[PBEsol] Pt2Ti4B9 in P3m1: density = 8.09 g/cm³, energy above competing phases = 65 meV/atom, states at Fermi level = 0.11 per eV per atom